Compound & Symmetry & Case & Method & Remark & Effective activation energy for Hf interstitial-mediated diffusion in the basal plane at 300 °C (formation + migration) [eV] \\
\hline
Al$_3$Hf & No. 139 & off-stoichiometric, +0.2 at.% Al, Strukturbericht D0_22 & r2SCAN + dilute-defect thermodynamics & this method missed its lab check on diffusion in compounds; a lower path may exist & 5.07 \\